First-principles data

Compound, Symmetry, System, Theory, Principal ¹⁷O hyperfine value (smallest in size) [MHz], Principal ¹⁷O hyperfine value (middle in size) [MHz], Principal ¹⁷O hyperfine value (largest in size) [MHz], Core-polarization part of the isotropic ¹⁷O hyperfine coupling [MHz]
α-quartz SiO2, P3221, "Sn on Si's site next to interstitial O, charge +2, spin 1, about C1 symmetry, nucleus: O with 2 Si at 1.61 to 1.62 Å, 2.82 Å from the atom with the most spin", HSE06, 0.17, 0.24, -3.54, 0.77